Relaxed structures from a DFT study of these cases:
- tricarbonyl(trimethylenemethane)ruthenium adsorbed on a full inhibitor layer of ethanol (bound by EtOH + OH* → C2H5O* + H2O; 4.5 per nm²) on hydroxylated monoclinic ZrO2(-111), with 4.5 bridging OH per nm²
- the reaction [C2H5O]* + Ru(tmm)(CO)3 → [C2H5O]Ru(tmm)(CO)2* + CO (Ru(tmm)(CO)3 = tricarbonyl(trimethylenemethane)ruthenium) at a full inhibitor layer of ethanol (bound by EtOH + OH* → C2H5O* + H2O; 4.5 per nm²) on hydroxylated monoclinic ZrO2(-111), with 4.5 bridging OH per nm²
- the reaction Ru(tmm)(CO)3 → Ru(tmm)(CO)2* + CO (Ru(tmm)(CO)3 = tricarbonyl(trimethylenemethane)ruthenium) at a full inhibitor layer of ethanol (bound by EtOH + OH* → C2H5O* + H2O; 4.5 per nm²) on hydroxylated monoclinic ZrO2(-111), with 4.5 bridging OH per nm²
- tricarbonyl(trimethylenemethane)ruthenium adsorbed on a full inhibitor layer of ethanol (bound by EtOH + OH* → C2H5O* + H2O; 4.5 per nm²), less one molecule per cell, on hydroxylated monoclinic ZrO2(-111), with 4.5 bridging OH per nm²
- the reaction O-H* + Ru(tmm)(CO)3 → O-Ru(CO)3(tmm·H)* (Ru(tmm)(CO)3 = tricarbonyl(trimethylenemethane)ruthenium) at a full inhibitor layer of ethanol (bound by EtOH + OH* → C2H5O* + H2O; 4.5 per nm²), less one molecule per cell, on hydroxylated monoclinic ZrO2(-111), with 4.5 bridging OH per nm²
- the reaction [C2H5O]* + Ru(tmm)(CO)3 → [C2H5O]Ru(tmm)(CO)2* + CO (Ru(tmm)(CO)3 = tricarbonyl(trimethylenemethane)ruthenium) at a full inhibitor layer of ethanol (bound by EtOH + OH* → C2H5O* + H2O; 4.5 per nm²), less one molecule per cell, on hydroxylated monoclinic ZrO2(-111), with 4.5 bridging OH per nm²
- the reaction Ru(tmm)(CO)3 → Ru(tmm)(CO)2* + CO (Ru(tmm)(CO)3 = tricarbonyl(trimethylenemethane)ruthenium) at a full inhibitor layer of ethanol (bound by EtOH + OH* → C2H5O* + H2O; 4.5 per nm²), less one molecule per cell, on hydroxylated monoclinic ZrO2(-111), with 4.5 bridging OH per nm²

They can include metastable forms and reference structures, such as a clean host or a free molecule. Learned potentials proposed many of the starting structures, and made any amorphous part.

A slab (C19H42O81RuZr36), relaxed in r2SCAN+rVV10 with the first 45 atoms held:
179
Lattice="11.9703 0 0 -4.9808 11.1149 0 0 0 30" pbc="T T F"
H 0.136 2.003 6.001
H 6.455 5.707 6.001
H 0.808 9.414 6
H 7.439 2.711 6.131
H 1.79 6.416 6.131
H -3.862 10.115 6.135
O -0.314 2.757 6.399
O 6.005 6.461 6.4
O 0.357 10.167 6.4
O 7.946 3.331 6.665
O 2.297 7.037 6.664
O -3.355 10.739 6.665
O 10.665 0.424 7.316
O 5.014 4.129 7.315
O -0.636 7.834 7.316
O 4.149 0.677 7.63
O 8.146 0.699 7.563
Zr 9.684 2.355 7.648
O -1.501 4.382 7.631
O 2.496 4.404 7.561
Zr 4.033 6.059 7.648
O -3.155 8.109 7.562
O 4.819 8.087 7.63
Zr -1.617 9.764 7.648
Zr 3.741 2.632 8.046
Zr -1.91 6.337 8.046
Zr 4.411 10.042 8.046
Zr 6.226 0.108 8.101
Zr 0.575 3.813 8.1
Zr 6.894 7.518 8.101
O 1.751 2.014 8.175
O 8.07 5.719 8.178
O 2.42 9.424 8.178
Zr 0.501 0.4 8.405
Zr 6.821 4.106 8.405
Zr 1.17 7.811 8.405
O 5.89 2.14 8.743
O 0.24 5.845 8.743
O 6.559 9.55 8.743
O -0.659 2.231 9.026
O 5.661 5.936 9.027
O 0.01 9.641 9.027
O 8.57 3.07 9.241
O 2.919 6.775 9.241
O -2.731 10.48 9.241
O 3.797 3.042 9.982
O -1.847 6.728 9.984
O 4.472 10.444 9.986
O 6.684 0.18 10.31
O 1.027 3.888 10.305
O 7.351 7.605 10.309
O 0.247 0.32 10.542
O 6.565 4.027 10.536
O 0.914 7.733 10.544
Zr 5.556 2.039 10.848
Zr 6.214 9.442 10.849
Zr -0.092 5.734 10.858
O 4.25 0.472 11.001
O -1.405 4.163 11.032
O 4.906 7.872 11.002
Zr 6.046 6.038 11.13
Zr -0.257 2.325 11.157
Zr 0.395 9.746 11.162
Zr 8.622 3.54 11.263
Zr 2.96 7.253 11.279
Zr -2.676 10.996 11.252
O -1.554 9.154 11.436
O 9.764 1.719 11.462
O 4.112 5.447 11.464
Zr 8.418 0.158 11.586
Zr 2.763 3.871 11.595
Zr -2.86 7.573 11.569
O 1.806 1.892 11.898
O 8.117 5.572 11.872
O 2.451 9.282 11.905
O 7.301 1.99 12.066
O 1.652 5.697 12.067
O -3.988 9.409 12.079
O 4.532 2.917 12.432
O 5.156 10.244 12.449
O -1.119 6.61 12.451
O 6.172 6.646 13.14
O -0.144 2.901 13.157
O 0.458 10.268 13.185
O 8.981 3.646 13.439
O -2.277 11.104 13.387
O 3.317 7.362 13.479
O 8.13 0.075 13.718
O 2.491 3.807 13.726
O -3.18 7.487 13.686
O 0.185 0.24 13.956
Zr 7.892 5.492 14.007
Zr 1.566 1.753 14.115
Zr 2.208 9.2 14.053
O 6.568 3.958 14.177
O 0.903 7.632 14.225
Zr -3.555 9.537 14.233
Zr 7.727 2.099 14.369
Zr 4.591 3.363 14.366
Zr 2.083 5.805 14.417
Zr -1.076 7.027 14.415
Zr 5.25 10.759 14.377
Zr -1.237 3.6 14.64
O 5.776 1.532 14.692
O 0.111 5.218 14.694
Zr 5.118 7.321 14.666
Zr -0.637 11.029 14.718
O 6.521 9.006 14.825
O 9.829 1.622 14.923
O 4.218 5.391 14.927
O -1.537 9.014 14.898
O 3.382 1.843 15.133
O -2.346 5.438 15.129
O 4.01 9.143 15.147
O 0.426 2.632 15.701
O 6.828 6.401 15.72
O 1.082 10.056 15.71
O -2.992 10.92 15.807
O 7.84 2.714 16.295
O 2.138 6.242 16.384
H 8.109 7.817 16.527
H 7.262 0.233 16.807
H 6.614 4.294 16.795
C 7.57 6.9 16.821
H 5.917 2.685 17.029
C 0.631 3.074 17.033
H 1.228 3.993 17.023
H 3.987 6.96 16.977
O -0.678 7.187 16.977
C 1.552 10.538 16.957
H -0.175 0.576 17.135
C 6.853 3.27 17.115
H 8.334 6.163 17.092
H 6.774 9.921 17.129
C -3.21 10.768 17.186
H 4.867 0.777 17.259
H -1.186 4.252 17.277
C 3.04 6.546 17.386
H 10.56 2.501 17.505
H 2.065 9.726 17.486
H -2.763 9.818 17.527
C -4.688 10.793 17.545
H 1.183 2.311 17.591
H 3.882 4.577 17.627
H 2.301 0.455 17.722
C -0.725 3.336 17.677
H 5.922 7.939 17.771
C 0.378 11.053 17.769
H -0.356 10.258 17.924
C 6.686 7.194 18.013
H 2.635 7.35 18.022
C -0.59 7.39 18.101
C 3.396 5.341 18.24
H 6.188 6.283 18.348
C 7.298 3.276 18.567
H -4.828 10.789 18.629
H 5.673 0.314 18.745
H 8.2 3.883 18.678
H 2.496 4.909 18.678
H -0.639 3.475 18.756
H 7.286 7.591 18.836
H 7.532 2.262 18.902
H 4.071 5.623 19.052
H 6.519 3.688 19.215
H 0.412 4.966 19.736
H -2.054 5.233 19.659
Ru -0.547 7.63 19.997
C 1.043 8.688 20.119
C -1.791 9.078 20.122
O 2.013 9.282 20.249
O -2.543 9.926 20.281
C 0.433 5.692 20.536
C -1.967 5.959 20.458
H 9.072 6.282 20.909
H 1.382 5.81 21.045
C -0.774 5.983 21.246
C -0.677 7.075 22.165
H 0.247 7.217 22.71
H -1.578 7.428 22.652

A slab (C19H42O81RuZr36), relaxed in r2SCAN+rVV10 with the first 45 atoms held:
179
Lattice="11.9703 0 0 -4.9808 11.1149 0 0 0 30" pbc="T T F"
H 0.136 2.003 6.001
H 6.455 5.707 6.001
H 0.808 9.414 6
H 7.439 2.711 6.131
H 1.79 6.416 6.131
H -3.862 10.115 6.135
O -0.314 2.757 6.399
O 6.005 6.461 6.4
O 0.357 10.167 6.4
O 7.946 3.331 6.665
O 2.297 7.037 6.664
O -3.355 10.739 6.665
O 10.665 0.424 7.316
O 5.014 4.129 7.315
O -0.636 7.834 7.316
O 4.149 0.677 7.63
O 8.146 0.699 7.563
Zr 9.684 2.355 7.648
O -1.501 4.382 7.631
O 2.496 4.404 7.561
Zr 4.033 6.059 7.648
O -3.155 8.109 7.562
O 4.819 8.087 7.63
Zr -1.617 9.764 7.648
Zr 3.741 2.632 8.046
Zr -1.91 6.337 8.046
Zr 4.411 10.042 8.046
Zr 6.226 0.108 8.101
Zr 0.575 3.813 8.1
Zr 6.894 7.518 8.101
O 1.751 2.014 8.175
O 8.07 5.719 8.178
O 2.42 9.424 8.178
Zr 0.501 0.4 8.405
Zr 6.821 4.106 8.405
Zr 1.17 7.811 8.405
O 5.89 2.14 8.743
O 0.24 5.845 8.743
O 6.559 9.55 8.743
O -0.659 2.231 9.026
O 5.661 5.936 9.027
O 0.01 9.641 9.027
O 8.57 3.07 9.241
O 2.919 6.775 9.241
O -2.731 10.48 9.241
O 3.798 3.031 9.98
O -1.842 6.733 9.987
O 4.47 10.452 9.981
O 6.683 0.18 10.309
O 1.029 3.904 10.311
O 7.355 7.601 10.314
O 0.246 0.321 10.538
O 6.564 4.03 10.54
O 0.914 7.731 10.548
Zr 5.562 2.034 10.844
Zr 6.22 9.449 10.843
Zr -0.101 5.736 10.858
O 4.253 0.464 11.006
O -1.413 4.163 10.995
O 4.912 7.878 10.977
Zr -0.269 2.329 11.152
Zr 6.036 6.047 11.154
Zr 0.404 9.743 11.183
Zr 8.616 3.549 11.268
Zr 2.967 7.288 11.261
Zr -2.672 10.987 11.251
O 4.097 5.451 11.447
O 9.765 1.729 11.479
O -1.542 9.139 11.457
Zr 8.41 0.154 11.592
Zr 2.77 3.868 11.575
Zr -2.865 7.564 11.574
O 1.798 1.889 11.88
O 8.096 5.582 11.889
O 2.455 9.299 11.916
O 7.299 1.994 12.066
O 1.655 5.71 12.098
O -3.982 9.406 12.072
O 4.529 2.909 12.424
O 5.162 10.26 12.427
O -1.153 6.542 12.464
O -0.135 2.983 13.146
O 6.116 6.618 13.183
O 0.487 10.296 13.202
O 8.981 3.665 13.44
O 3.372 7.391 13.394
O -2.26 11.102 13.384
O 8.137 0.095 13.723
O 2.473 3.8 13.694
O -3.18 7.491 13.697
O 0.208 0.262 13.9
Zr 7.873 5.504 14.022
O 0.859 7.644 14.019
Zr 1.58 1.76 14.068
Zr 2.23 9.171 14.123
O 6.565 3.954 14.185
Zr -3.561 9.539 14.233
Zr 2.093 5.838 14.275
Zr 5.276 10.796 14.342
Zr 7.738 2.112 14.362
Zr 4.588 3.347 14.358
Zr -1.072 7.047 14.412
O 5.787 1.535 14.726
Zr -1.222 3.608 14.657
Zr 5.021 7.328 14.724
Zr -0.62 11.027 14.71
O 6.537 9.015 14.814
O 9.866 1.672 14.898
O 0.215 5.293 14.88
O 4.147 5.319 14.924
O -1.516 9.013 14.904
O 3.372 1.833 15.119
O -2.319 5.433 15.119
O 4.09 9.246 15.101
O 0.442 2.616 15.7
O 6.768 6.385 15.725
O 2.72 7.24 15.834
O 1.093 10.05 15.756
O -3.026 10.896 15.819
O 7.904 2.734 16.285
H 1.763 3.882 16.648
H 8.02 7.796 16.578
H 7.114 0.462 16.707
H 6.628 4.263 16.818
C 1.042 3.089 16.889
C 7.419 6.916 16.861
C 1.545 10.683 16.947
O -0.994 7.196 17.099
H 6.668 10.044 17.101
H -0.148 0.692 17.17
H 6.061 2.631 17.194
C 6.961 3.272 17.163
C 2.579 7.45 17.214
C -3.259 10.734 17.192
H 4.705 0.707 17.292
H 8.119 6.169 17.257
H 1.61 2.278 17.354
H -0.52 4.488 17.413
H 1.587 7.879 17.423
H 5.684 8.029 17.511
H 3.315 8.205 17.529
H -2.879 9.75 17.524
H 2.194 10.001 17.502
C -4.733 10.861 17.548
H 2.302 0.37 17.747
H 3.672 5.656 17.714
C -0.014 3.614 17.841
C 0.346 11.067 17.795
H 1.919 5.51 17.885
C 6.409 7.314 17.918
C 2.767 6.181 18.028
H -0.272 10.189 17.999
H -0.758 2.841 18.051
C -1.119 7.407 18.22
H 5.866 6.439 18.283
H 8.449 4.001 18.532
C 7.547 3.383 18.561
H 7.091 10.828 18.632
H 5.633 0.394 18.747
H 0.439 3.924 18.785
H 6.898 7.806 18.761
H 7.832 2.398 18.937
H 2.844 6.412 19.093
H 6.834 3.832 19.259
H 8.474 5.983 19.807
H -1.331 4.842 19.945
Ru -1.217 7.691 20.106
C -1.931 9.467 20.146
C 0.612 8.225 20.27
O -2.38 10.512 20.265
O 1.696 8.562 20.411
C 8.812 6.661 20.58
C -1.031 5.539 20.716
H 8.062 7.32 20.998
H -0.109 5.31 21.237
C -2.047 6.281 21.394
C -1.569 7.295 22.282
H -2.284 7.967 22.74
H -0.66 7.113 22.841

A slab (C19H42O81RuZr36), relaxed in r2SCAN+rVV10 with the first 45 atoms held:
179
Lattice="11.9703 0 0 -4.9808 11.1149 0 0 0 30" pbc="T T F"
H 0.136 2.003 6.001
H 6.455 5.707 6.001
H 0.808 9.414 6
H 7.439 2.711 6.131
H 1.79 6.416 6.131
H -3.862 10.115 6.135
O -0.314 2.757 6.399
O 6.005 6.461 6.4
O 0.357 10.167 6.4
O 7.946 3.331 6.665
O 2.297 7.037 6.664
O -3.355 10.739 6.665
O 10.665 0.424 7.316
O 5.014 4.129 7.315
O -0.636 7.834 7.316
O 4.149 0.677 7.63
O 8.146 0.699 7.563
Zr 9.684 2.355 7.648
O -1.501 4.382 7.631
O 2.496 4.404 7.561
Zr 4.033 6.059 7.648
O -3.155 8.109 7.562
O 4.819 8.087 7.63
Zr -1.617 9.764 7.648
Zr 3.741 2.632 8.046
Zr -1.91 6.337 8.046
Zr 4.411 10.042 8.046
Zr 6.226 0.108 8.101
Zr 0.575 3.813 8.1
Zr 6.894 7.518 8.101
O 1.751 2.014 8.175
O 8.07 5.719 8.178
O 2.42 9.424 8.178
Zr 0.501 0.4 8.405
Zr 6.821 4.106 8.405
Zr 1.17 7.811 8.405
O 5.89 2.14 8.743
O 0.24 5.845 8.743
O 6.559 9.55 8.743
O -0.659 2.231 9.026
O 5.661 5.936 9.027
O 0.01 9.641 9.027
O 8.57 3.07 9.241
O 2.919 6.775 9.241
O -2.731 10.48 9.241
O 3.798 3.042 9.982
O -1.846 6.731 9.984
O 4.472 10.446 9.985
O 6.684 0.182 10.309
O 1.028 3.892 10.306
O 7.352 7.604 10.308
O 0.246 0.32 10.541
O 6.565 4.027 10.536
O 0.913 7.733 10.544
Zr 5.556 2.038 10.846
Zr 6.215 9.443 10.848
Zr -0.093 5.735 10.858
O 4.248 0.471 10.995
O -1.407 4.162 11.018
O 4.907 7.873 10.996
Zr 6.045 6.039 11.132
Zr -0.261 2.328 11.154
Zr 0.396 9.747 11.163
Zr -2.675 10.991 11.25
Zr 8.622 3.542 11.265
Zr 2.961 7.259 11.275
O -1.55 9.149 11.441
O 9.764 1.721 11.462
O 4.111 5.449 11.463
Zr 8.417 0.159 11.587
Zr 2.764 3.874 11.593
Zr -2.862 7.568 11.572
O 1.804 1.892 11.889
O 8.112 5.573 11.875
O 2.452 9.289 11.902
O 7.3 1.991 12.069
O 1.654 5.701 12.07
O -3.988 9.406 12.078
O 4.531 2.913 12.432
O 5.156 10.246 12.446
O -1.135 6.586 12.454
O 6.167 6.646 13.146
O -0.145 2.919 13.153
O 0.468 10.296 13.182
O 8.987 3.65 13.439
O -2.273 11.1 13.381
O 3.331 7.373 13.461
O 8.132 0.079 13.72
O 2.484 3.81 13.721
O -3.179 7.486 13.692
O 0.191 0.243 13.948
Zr 7.896 5.49 14.012
Zr 1.569 1.753 14.083
O 0.885 7.643 14.135
Zr 2.21 9.2 14.054
O 6.569 3.958 14.181
Zr -3.552 9.538 14.235
Zr 7.735 2.104 14.369
Zr 4.591 3.36 14.364
Zr 2.09 5.831 14.394
Zr -1.074 7.029 14.413
Zr 5.254 10.761 14.373
O 5.785 1.543 14.729
Zr -1.227 3.598 14.655
O 0.132 5.235 14.742
Zr 5.111 7.323 14.671
Zr -0.632 11.03 14.715
O 6.523 9.008 14.824
O 9.853 1.626 14.903
O 4.203 5.376 14.918
O -1.525 9.014 14.89
O 3.377 1.838 15.117
O -2.339 5.43 15.131
O 4.016 9.15 15.141
O 0.443 2.627 15.709
O 6.818 6.399 15.721
O 1.087 10.052 15.711
O -2.987 10.908 15.81
O 7.919 2.739 16.281
O 2.225 6.555 16.28
H 8.125 7.818 16.48
H 1.694 4.004 16.615
H 7.259 0.266 16.771
H 6.629 4.263 16.799
C 7.546 6.938 16.811
C 1.031 3.169 16.879
H 4.173 6.64 16.949
C 1.581 10.548 16.943
H 8.278 6.195 17.146
O -0.902 7.196 17.074
H 6.728 10.079 17.13
H -0.092 0.728 17.18
C 7.004 3.299 17.177
C -3.2 10.776 17.191
H 4.873 0.741 17.314
H 6.129 2.635 17.284
C 3.13 6.79 17.299
H 1.647 2.401 17.359
H -0.589 4.504 17.383
H -2.81 9.801 17.537
H 2.133 9.754 17.457
H 3.06 7.836 17.634
H 5.888 8.066 17.628
C -4.67 10.902 17.563
H 2.364 0.429 17.719
C -0.041 3.663 17.826
C 0.417 11.019 17.794
H -0.292 10.201 17.945
C 6.64 7.342 17.954
H -0.747 2.865 18.068
H 3.148 4.823 18.199
C -0.986 7.405 18.198
H 8.532 4.144 18.429
H 6.125 6.47 18.366
C 7.655 3.499 18.536
C 2.936 5.856 18.484
H -4.802 10.876 18.648
H 7.226 7.812 18.747
H 5.729 0.263 18.772
H 0.413 4.022 18.75
H 1.904 5.911 18.837
H 7.991 2.544 18.945
H 6.961 3.961 19.245
H 3.599 6.135 19.307
H 8.647 6.003 19.893
H -1.171 4.859 20.016
Ru -1.034 7.712 20.087
C -1.747 9.487 20.121
C 0.803 8.238 20.182
O -2.201 10.53 20.244
O 1.896 8.564 20.27
C -2.966 6.703 20.637
C -0.843 5.577 20.757
H 8.265 7.377 21.053
H 0.089 5.356 21.261
C -1.837 6.345 21.436
C -1.335 7.381 22.281
H -2.036 8.07 22.736
H -0.413 7.212 22.823

A slab (C12H36O78Zr36), relaxed in r2SCAN+rVV10 with the first 45 atoms held:
162
Lattice="11.9703 0 0 -4.9808 11.1149 0 0 0 27.5" pbc="T T F"
H 0.136 2.003 6.001
H 6.455 5.707 6.001
H 0.808 9.414 6
H 7.439 2.711 6.131
H 1.79 6.416 6.131
H -3.862 10.115 6.135
O -0.314 2.757 6.399
O 6.005 6.461 6.4
O 0.357 10.167 6.4
O 7.946 3.331 6.665
O 2.297 7.037 6.664
O -3.355 10.739 6.665
O 10.665 0.424 7.316
O 5.014 4.129 7.315
O -0.636 7.834 7.316
O 4.149 0.677 7.63
O 8.146 0.699 7.563
Zr 9.684 2.355 7.648
O -1.501 4.382 7.631
O 2.496 4.404 7.561
Zr 4.033 6.059 7.648
O -3.155 8.109 7.562
O 4.819 8.087 7.63
Zr -1.617 9.764 7.647
Zr 3.741 2.632 8.046
Zr -1.91 6.337 8.046
Zr 4.411 10.042 8.046
Zr 6.226 0.108 8.101
Zr 0.575 3.813 8.1
Zr 6.894 7.518 8.101
O 1.751 2.014 8.175
O 8.07 5.719 8.178
O 2.42 9.424 8.178
Zr 0.501 0.4 8.405
Zr 6.821 4.106 8.405
Zr 1.17 7.811 8.405
O 5.89 2.14 8.743
O 0.24 5.845 8.743
O 6.559 9.55 8.743
O -0.659 2.231 9.026
O 5.661 5.936 9.027
O 0.01 9.641 9.027
O 8.57 3.07 9.241
O 2.919 6.775 9.241
O -2.731 10.48 9.241
O 3.796 3.04 9.984
O -1.847 6.73 9.98
O 4.473 10.447 9.986
O 6.682 0.182 10.31
O 1.03 3.886 10.305
O 7.349 7.605 10.306
O 0.247 0.322 10.542
O 6.564 4.026 10.536
O 0.913 7.732 10.544
Zr 5.556 2.039 10.849
Zr -0.087 5.73 10.849
Zr 6.213 9.445 10.85
O 4.248 0.47 11.002
O -1.404 4.161 11.023
O 4.906 7.873 10.999
Zr 6.043 6.037 11.133
Zr -0.259 2.326 11.159
Zr 0.395 9.747 11.164
Zr 8.622 3.542 11.264
Zr 2.96 7.257 11.276
Zr -2.676 10.992 11.255
O -1.553 9.149 11.44
O 9.765 1.723 11.464
O 4.11 5.447 11.463
Zr 8.417 0.161 11.588
Zr 2.764 3.869 11.598
Zr -2.87 7.574 11.56
O 1.805 1.888 11.903
O 8.113 5.573 11.872
O 2.452 9.288 11.901
O 7.302 1.992 12.065
O 1.653 5.696 12.066
O -3.992 9.41 12.079
O 4.53 2.916 12.436
O -1.136 6.591 12.431
O 5.158 10.251 12.45
O 6.169 6.644 13.145
O -0.146 2.912 13.161
O 0.459 10.28 13.187
O 8.986 3.653 13.446
O -2.272 11.089 13.395
O 3.331 7.369 13.466
O 8.131 0.079 13.719
O 2.487 3.809 13.73
O -3.178 7.491 13.676
O 0.19 0.242 13.962
Zr 7.893 5.493 14.011
Zr 1.569 1.751 14.109
O 0.893 7.64 14.134
Zr 2.212 9.202 14.052
O 6.568 3.958 14.172
Zr -3.551 9.532 14.247
Zr 7.731 2.104 14.375
Zr 4.59 3.36 14.371
Zr 2.091 5.826 14.397
Zr -1.07 7.026 14.371
Zr 5.252 10.763 14.379
O 5.777 1.532 14.707
Zr -1.228 3.602 14.655
O 0.125 5.238 14.721
Zr 5.116 7.321 14.673
Zr -0.628 11.025 14.725
O 6.525 9.007 14.828
O 9.836 1.63 14.92
O 4.207 5.384 14.931
O -1.524 8.987 14.927
O 3.379 1.838 15.132
O -2.333 5.452 15.13
O 4.017 9.149 15.139
O 0.431 2.632 15.714
O 6.824 6.395 15.716
O 1.093 10.051 15.707
O -2.987 10.905 15.822
O 7.844 2.719 16.297
O 2.179 6.479 16.306
H 8.118 7.79 16.537
H 7.203 0.281 16.81
H 1.536 4.033 16.756
H 6.522 4.229 16.774
C 7.556 6.886 16.829
C 0.861 3.191 16.948
H 4.086 6.959 16.95
C 1.584 10.513 16.957
H -0.155 0.691 17.125
H 5.963 2.581 17.116
C 6.851 3.241 17.134
H 8.298 6.135 17.117
H 6.736 10.034 17.143
H -0.83 4.517 17.237
C -3.221 10.814 17.206
C 3.07 6.72 17.335
H 4.789 0.552 17.42
H 2.199 9.73 17.411
H 1.419 2.436 17.51
C -4.701 10.898 17.548
H -2.802 9.87 17.593
H 2.304 0.511 17.709
C -0.341 3.673 17.74
H 5.931 7.987 17.744
H 3.634 4.682 17.757
H -1.069 2.868 17.873
H 2.761 7.617 17.893
C 0.417 10.865 17.86
C 6.655 7.209 18
H -0.22 9.992 18.023
C 3.221 5.545 18.285
H 6.112 6.318 18.317
C 7.353 3.36 18.562
H 8.209 4.037 18.607
H -4.851 10.91 18.631
H -0.043 4.034 18.727
H 2.25 5.269 18.7
H 5.741 0.121 18.828
H 7.249 7.573 18.842
H 7.674 2.385 18.936
H 3.888 5.801 19.111
H 6.57 3.746 19.22

A slab (C19H42O81RuZr36), relaxed in r2SCAN+rVV10 with the first 45 atoms held:
179
Lattice="11.9703 0 0 -4.9808 11.1149 0 0 0 30" pbc="T T F"
H 0.136 2.003 6.001
H 6.455 5.707 6.001
H 0.808 9.414 6
H 7.439 2.711 6.131
H 1.79 6.416 6.131
H -3.862 10.115 6.135
O -0.314 2.757 6.399
O 6.005 6.461 6.4
O 0.357 10.167 6.4
O 7.946 3.331 6.665
O 2.297 7.037 6.664
O -3.355 10.739 6.665
O 10.665 0.424 7.316
O 5.014 4.129 7.315
O -0.636 7.834 7.316
O 4.149 0.677 7.63
O 8.146 0.699 7.563
Zr 9.684 2.355 7.648
O -1.501 4.382 7.631
O 2.496 4.404 7.561
Zr 4.033 6.059 7.648
O -3.155 8.109 7.562
O 4.819 8.087 7.63
Zr -1.617 9.764 7.648
Zr 3.741 2.632 8.046
Zr -1.91 6.337 8.046
Zr 4.411 10.042 8.046
Zr 6.226 0.108 8.101
Zr 0.575 3.813 8.1
Zr 6.894 7.518 8.101
O 1.751 2.014 8.175
O 8.07 5.719 8.178
O 2.42 9.424 8.178
Zr 0.501 0.4 8.405
Zr 6.821 4.106 8.405
Zr 1.17 7.811 8.405
O 5.89 2.14 8.743
O 0.24 5.845 8.743
O 6.559 9.55 8.743
O -0.659 2.231 9.026
O 5.661 5.936 9.027
O 0.01 9.641 9.027
O 8.57 3.07 9.241
O 2.919 6.775 9.241
O -2.731 10.48 9.241
O 3.8 3.016 9.97
O -1.858 6.71 9.996
O 4.468 10.445 9.984
O 6.681 0.186 10.302
O 1.023 3.901 10.314
O 7.353 7.588 10.318
O 0.238 0.307 10.541
O 6.567 4.029 10.539
O 0.916 7.729 10.543
Zr 5.574 2.022 10.832
Zr -0.112 5.744 10.86
Zr 6.229 9.445 10.858
O 4.246 0.456 11.031
O 4.918 7.88 11.018
O -1.401 4.167 11.056
Zr 0.394 9.745 11.146
Zr -0.267 2.324 11.15
Zr 6.046 6.04 11.174
Zr 2.977 7.278 11.247
Zr 8.613 3.552 11.284
Zr -2.686 10.939 11.269
O 4.09 5.444 11.414
O -1.552 9.126 11.419
O 9.76 1.746 11.456
Zr 2.772 3.863 11.549
Zr 8.425 0.182 11.585
Zr -2.88 7.565 11.606
O 1.792 1.847 11.866
O 8.104 5.561 11.919
O 2.46 9.306 11.887
O 7.314 2.009 12.06
O 1.66 5.713 12.098
O -4.005 9.38 12.103
O 4.524 2.894 12.381
O 5.192 10.322 12.437
O -1.117 6.606 12.468
O -0.188 2.811 13.185
O 6.127 6.553 13.195
O 0.468 10.238 13.169
O 3.324 7.386 13.395
O -2.331 11.022 13.439
O 9.005 3.711 13.549
O 2.427 3.724 13.625
O 8.132 0.131 13.708
O -3.187 7.436 13.721
Zr 1.555 1.735 14.025
Zr 2.197 9.207 14.034
Zr 7.806 5.506 14.068
O 0.231 0.189 14.168
O 6.574 3.878 14.18
Zr 2.123 5.792 14.242
Zr 4.568 3.258 14.302
O 0.947 7.591 14.255
Zr -1.076 7.002 14.435
Zr -3.587 9.461 14.428
Zr 5.246 10.763 14.378
Zr 7.73 2.093 14.453
O 5.756 1.462 14.624
O 0.147 5.198 14.622
Zr -1.192 3.574 14.723
O 4.132 5.227 14.659
Zr -0.629 10.977 14.688
Zr 4.946 7.303 14.755
O 6.413 8.908 14.761
O -1.47 8.968 14.858
O 9.91 1.65 14.951
O 3.33 1.746 15.101
O 3.966 9.255 15.065
O -2.382 5.491 15.346
O 1.015 9.979 15.719
O 0.657 2.738 15.767
O 6.492 6.157 15.781
H 2.234 4.075 15.951
O 3.234 6.916 16.093
O -3.085 10.48 16.159
H 5.951 4.233 16.303
O 7.778 2.361 16.404
H 0.15 7.739 16.39
C 1.433 3.624 16.563
C 7.936 8.061 16.636
H 7.095 0.244 16.762
H -0.392 0.892 16.765
C 6.359 5.139 16.769
H 0.791 4.441 16.886
C 1.347 10.609 16.946
H 4.753 1.005 17.014
H 7.37 4.864 17.076
H 0.991 6.286 17.083
C 0.104 6.898 17.083
H 6.313 10.258 17.051
H 2.073 8.165 17.247
C 2.991 7.584 17.319
C 11.833 0.034 17.386
H -1.801 8.652 17.388
H 4.036 9.495 17.4
C -3.618 10.904 17.39
H 2.899 2.333 17.497
C 5.101 0.132 17.579
H 4.47 5.632 17.637
Ru -1.754 5.759 17.565
H 5.095 8.098 17.554
O 7.428 8.117 17.648
H 1.755 9.869 17.64
H 1.875 0.7 17.688
H -0.693 10.52 17.667
C 7.679 2.419 17.796
C 2.132 3.053 17.779
C -1.288 3.942 17.812
C 4.111 8.492 17.812
H 9.371 1.101 17.981
C 5.496 5.474 17.961
H 6.62 2.397 18.095
H 8.068 3.384 18.129
H 2.804 6.819 18.089
C -1.708 7.953 18.213
H -3.385 10.155 18.161
H 2.622 3.885 18.294
C -0.508 7.212 18.338
H 11.494 0.248 18.403
O -0.997 2.984 18.39
C 8.459 1.329 18.53
H 1.427 2.591 18.47
H 5.848 6.343 18.512
H 5.327 0.492 18.584
H 5.517 4.621 18.643
H 7.896 0.407 18.661
C 8.76 5.542 18.727
H 4.08 8.559 18.903
H -2.322 8.134 19.086
C -0.52 6.159 19.303
H 0.337 5.498 19.365
H 8.747 1.686 19.521
O 8.061 5.558 19.645
H -1.071 6.297 20.226
